Calculated properties

Crystal; Space group; Case; Functional; Remark; Result
A-lanthanum sesquioxide; -; complex formed by substitutional Ge on the La site and substitutional Ge on the La site, q = 0; r2SCAN; such values missed their lab check, which had only other elements; "initial-state La 3d core-level shift (CLS) in binding energy vs. pristine bulk, mean over 2 atoms 3.3 Å from the defect centre 0.15 eV; initial-state chemical shift of the lanthanum 3d binding energy for one atom 5.0 Å from the centre of the defect, referenced to the perfect lattice 0.15 eV"
rhombohedral LaAlO3; R-3c; Hf on Al's site next to a vacancy of La, charge -2; r2SCAN; such values missed their lab check, which had only other elements; initial-state chemical shift of the lanthanum 3d binding energy for one atom 5.6 Å from the centre of the defect, referenced to the perfect lattice -0.37 eV